Calculations on a surface Co atom (bonded to 9 Co, and to 2 C of the adsorbate; 0.1 Å above the adsorbate-free surface's top heavy atom; one of 2 alike) beside reacted PhSH (split into C6H5S (on Co) and H (on Co)) on clean Co(0001) (1.19 nm⁻² coverage) with r²SCAN ΔSCF on r²SCAN+rVV10 geometries (remark: its lab check passed, but had no case like this; its calibration, in a metal, may not carry over; other products may be lower; about the mean of a spin-split line) yield a core-level Co 2p3/2 binding energy (from the Fermi level, calibrated to one measured line) of 778.37 eV.
Calculations on a surface Co atom (bonded to 7 Si, and to Si of the adsorbate; 0.4 Å below the adsorbate-free surface's top heavy atom) beside reacted SiH(NMe2)3 (split into C6H18N3Si (on Co and Si) and H (on Co)) on bare CoSi2(111), ending in a Si-Co-Si trilayer (coverage 0.91 per nm²) with PBEsol ΔSCF on r²SCAN+rVV10 geometries (remark: its lab check passed, but had no case like this; its calibration, in a metal, may not carry over; other products may be lower) yield a core-level Co 2p3/2 binding energy (from the Fermi level, calibrated to one measured line) of 778.88 eV.